Simulation summary

| Formula | Space group | Method | Mean distance d_avg of the 8 nearest atoms from the Au site [Å] |
|---|---|---|---|
| AuGa2AlSb4 | C2/m | r2SCAN | 2.945 |